HSE06 gives a (110)-oriented Pd2YMg surface (P4/mmm) (7.1-Å-thick slab) a work function φ of 3.55 eV.
HSE12s gives a (100)-oriented Fe2LuSi2 surface (I4/mmm) (7.7-Å-thick slab) (remark: doubtful) a work function φ of 4.32 eV.
r²SCAN+rVV10+SOC gives a (11-20)-oriented InZnF6 surface (R-3) (13.2-Å-thick slab) a work function φ of 10.27 eV.
PBEsol predicts that a (110)-oriented Al4AgNi3 surface (P4/mmm) (8.1-Å-thick slab) has a work function φ of 4.70 eV.
r²SCAN predicts that a (110)-oriented Au4Mn3 surface (I4/mmm) (11.7-Å-thick slab) (remark: not the ground state) has a work function φ of 4.54 eV.
r²SCAN gives a (100)-oriented film of Zn2BaSb2 (slab thickness of about 13 Å, indexed in the ordered cell, Zn atoms nearest the surface replaced with Hg) a work function φ of 4.27 eV.
PBEsol gives a (110)-oriented rock-salt tin monoarsenide surface (16.2-Å-thick slab) a work function φ of 4.58 eV.
HSE06 predicts that the (10-10) face of barium cuprate (BaCuO2) (P3_121) (16.3-Å-thick slab) has a work function φ of 3.95 eV.
r²SCAN gives a (10-10)-oriented film of Al3IrCa3Si2 (slab thickness of about 12 Å, indexed in the ordered cell, Ca atoms nearest the surface replaced with Mg) a work function φ of 4.07 eV.
PBEsol gives a (101)-oriented Y2Sb surface (P4/nmm) (11.7-Å-thick slab) a work function φ of 2.85 eV.
r²SCAN gives a (001)-oriented CoPTe surface (P2_1/c) (11.5-Å-thick slab) a work function φ of 4.76 eV.
r²SCAN+SOC gives the (100) surface of TiNbSi4 (C2/m) (20.4 Å film) a work function φ of 4.35 eV.
PBEsol+SOC predicts that a (001)-oriented film of RuNb2 (slab thickness of about 10 Å) has a work function φ of 4.13 eV.
r²SCAN+D3(BJ)-ATM gives a (010)-oriented RuPSe surface (P2_1/c) (8.9-Å-thick slab) (remark: doubtful) a work function φ of 4.76 eV.
BLYP predicts that a two-dimensional crystal of InSb2Se (remark: doubtful) has a work function φ of 5.06 eV.
PBEsol predicts that a (10-10)-oriented UCs2I6 surface (P-3m1) (7.1-Å-thick slab) (remark: doubtful) has a work function φ of 3.78 eV.